Calculated properties

1. orthorhombic Pd2GeSi in Pmc2_1: SevenNet-0 (machine-learned potential) bulk modulus K 123 GPa